| formula | symmetry | functional | remark | result |
|---|---|---|---|---|
| Na6CSe | #187 | PET-MAD-S 1.6 (machine-learned potential) | without LO-TO splitting | highest Γ-point phonon frequency 321 cm^-1 |
| IrCu5Al6 | Pmmm | MACE-MPA-0 (machine-learned potential) | - | bulk modulus B0 138 GPa |